First-principles data

crystal, case, functional, remark, product-state length of the newly formed H–Cu bond [Å]
Cu₂O(100) with 5.6 bridging OH per 100 Å² (model for the native oxide on copper), "reaction C2H3O2* + H2 → AcOH + H* at a full inhibitor layer of acetic acid (bound by AcOH + OH* → C2H3O2* + H2O; 5.6 per nm²), 1.43 nm² of surface per supercell", r²SCAN+rVV10, the reference surface relaxed to a lower form, 1.57